Simulation summary

We ran SCAN+rVV10 on Cd2Hg2ZnS5 (Cm) and found that its computed largest spacing between adjacent energy levels near the Fermi level is 0.713 eV and its computed occupied-unoccupied gap is 0.713 eV.